Y₃PtZn₃Si₂ (P6̄2m, no. 189)
functional: PBEsol
lowest ω_opt(Γ) (< 0 if imaginary): 99.88 cm^-1
ab-plane electron-phonon resistivity at 300 K: 40.07 uOhm cm
phonon contribution to the c-axis resistivity at 300 K: 50.10 uOhm cm
electron-phonon coupling constant λ: 0.341
electron mean free path (EMFP) at 300 K: 5.457 nm

MnTlSn (I4mm, no. 107)
functional: sX-LDA
max. atomic spin moment ms: 4.601 μ_B